First-principles data

crystal; system; functional; remark; net spin magnetization integrated over the cell [Bohr magnetons]; highest spin moment of any atom [Bohr magnetons]
zircon-type ZrSiO4; gallium replacing zirconium, on 1 of 6 sublattice sites; DFT (r2SCAN); doubtful: the moment doesn't fit the electron count, so bands are partly filled on this k-mesh; 0.776; 0.061